Calculated properties

With r²SCAN+D3(BJ), we obtain for MgSn$_2$PbO$_4$ in #107 (remark: doubtful: it includes the strain energy of another functional's geometry) a mixing enthalpy with respect to I4mm Sn$_3$PbO$_4$ and I4mm Mg$_3$PbO$_4$ of -1.641 meV per atom.